Computed values

adsorbed O atom on Cl-precovered Ru(0001), Cl precoverage 5.9 × 10¹⁴ cm⁻², lateral cell area: 1.02 nm²; rev-vdW-DF2; d$_{min}$(O–Ru), adsorbate O to surface Ru 1.95 angstrom